DFT results

According to DD-PBE0 on HSE06 geometries, interstitial H next to interstitial H in rutile TiO2 [P42/mnm] (charge +1, spin 1/2, about C1 symmetry, nucleus: H with 1 O at 0.98 Å, part of the defect, 6.18 Å from the atom with the most spin) (remark: this charge is never the stable one) has a ¹H Fermi contact coupling of 0.00 MHz, an axial component b of the ¹H hyperfine tensor (with A∥ = a + 2b) of 0.27 MHz and a Voronoi spin population of the atom of 0.000 electrons.
At the PBEsol on HSE06 geometries level, a defect pair of interstitial hydrogen and a nitrogen self-interstitial in 2H-aluminium nitride (charge +1, spin 1/2, about C1 symmetry, nucleus: H with 1 N at 1.03 Å, part of the defect, 1.92 Å from the atom with the most spin) shows a ¹H Fermi contact coupling of -13.2 MHz, an axial component b of the ¹H hyperfine tensor (with A∥ = a + 2b) of 8.68 MHz and a Voronoi spin population of the atom of 0.013 electrons.
At the PBEsol on HSE06 geometries level, interstitial H in zinc-blende SiGe [F-43m] (an ordered alloy, charge 0, spin 1/2, about C3v symmetry, nucleus: H with 1 Si at 1.58 Å, part of the defect, 4.33 Å from the atom with the most spin) (remark: this charge is never the stable one; probably depends on the cell's size; sensitive to the k-mesh; rough, as it's sensitive to the k-mesh) shows a ¹H Fermi contact coupling of 21.5 MHz and an axial component b of the ¹H hyperfine tensor (with A∥ = a + 2b) of 0.01 MHz.
According to r2SCAN on HSE06 geometries, a defect pair of boron incorporated on the silicon sublattice and interstitial hydrogen in alpha-quartz silicon dioxide (charge +1, spin 1/2, about C1 symmetry, nucleus: H with 1 O at 0.98 Å, part of the defect, 2.92 Å from the atom with the most spin) (remark: HSE06, which gave the structure, may spread the hole too far) has a ¹H Fermi contact coupling of 0.08 MHz, an axial component b of the ¹H hyperfine tensor (with A∥ = a + 2b) of 2.21 MHz and a Voronoi spin population of the atom of -0.001 electrons.
At the r2SCAN on HSE06 geometries level, a defect pair of interstitial hydrogen and an oxygen self-interstitial in monoclinic zirconium oxide [P2_1/c] (charge 0, spin 1/2, about C1 symmetry, nucleus: H with 1 O at 0.97 Å and 1 Zr at 2.54 Å, part of the defect, 2.31 Å from the atom with the most spin) (remark: this charge is never the stable one) shows a ¹H Fermi contact coupling of -18.9 MHz, an axial component b of the ¹H hyperfine tensor (with A∥ = a + 2b) of 13.7 MHz and a Voronoi spin population of the atom of 0.003 electrons.
According to PBEsol on HSE06 geometries, a defect pair of substitutional gold and interstitial hydrogen in diamond cubic elemental silicon (charge 0, spin 1, about Cs symmetry, nucleus: H with 1 Si at 1.69 Å and 1 Au at 1.71 Å, part of the defect, 1.71 Å from the atom with the most spin) (remark: the ground state is unsure) has a ¹H Fermi contact coupling of -5.87 MHz, an axial component b of the ¹H hyperfine tensor (with A∥ = a + 2b) of 1.08 MHz and a Voronoi spin population of the atom of 0.045 electrons.
According to HSE06 hybrid DFT, a vacancy of C next to interstitial H in 3C-SiC [F-43m] (3C polytype, charge 0, spin 1/2, about C2v symmetry, nucleus: H with 2 Si at 1.63 to 1.66 Å, part of the defect, 1.63 Å from the atom with the most spin) has a ¹H Fermi contact coupling of -72.0 MHz, an axial component b of the ¹H hyperfine tensor (with A∥ = a + 2b) of 23.3 MHz, a Voronoi spin population of the atom of 0.159 electrons, a PAW-sphere s spin population of the atom of -0.017 electrons and a p-orbital spin population in the atom's PAW sphere of 0.012 electrons.
At the r2SCAN on HSE06 geometries level, a defect pair of boron incorporated on the silicon sublattice and interstitial hydrogen in sinoite (disilicon dinitride oxide) (charge +1, spin 1/2, about C1 symmetry, nucleus: H with 1 N at 1.03 Å, part of the defect, 3.07 Å from the atom with the most spin) shows a ¹H Fermi contact coupling of 0.20 MHz, an axial component b of the ¹H hyperfine tensor (with A∥ = a + 2b) of 1.63 MHz and a Voronoi spin population of the atom of 0.000 electrons.